First-principles data

bare TiO₂ anatase (101) surface, surface Ti atom (bonded to 5 O, and to Cl of the adsorbate; 0.8 Å below the adsorbate-free surface's top heavy atom; one of 3 alike) beside intact adsorbed HfCl4, coverage 0.86 per nm² / r2SCAN on r2SCAN+rVV10 geometries / Bader charge of Ti (ground state) 2.28 e / range of the initial-state Ti 2p3/2 shifts over the like atoms (highest less lowest) 0.17 eV
Ti_Ni in a-Ni₅₅W₄₅, mean over sites / r2SCAN (remark: a learned potential made the glass) / Bader charge of Ti 1.30 e / Bader volume of Ti 9.2 Å³ / magnetic moment of Ti 0 μB / distance from Ti to its nearest atom 2.37 Å
clean TiN(100), surface Ti atom (bonded to H and 5 N, and to B of the adsorbate; 0.1 Å below the adsorbate-free surface's top heavy atom; one of 2 alike) beside intact adsorbed BH3, coverage 0.86 per nm² / r2SCAN on r2SCAN+rVV10 geometries / Bader charge of Ti (ground state) 1.82 e / Bader charge of Ti (with the core hole, counting its charge) 1.45 e
ScAl [Pm-3m, #221], Ti diffusing by the vacancy mechanism, on Sc's site, paired with a vacancy of Sc / r2SCAN / Bader charge of Ti (in the lowest state) 0.79 e / magnetic moment of Ti (in the lowest state) 0.28 μB / relaxation volume (in the lowest state) -17.7 Å³ / shortest Ti-Al distance (in the lowest state) 2.80 Å / shortest Ti-Sc distance (in the lowest state) 3.29 Å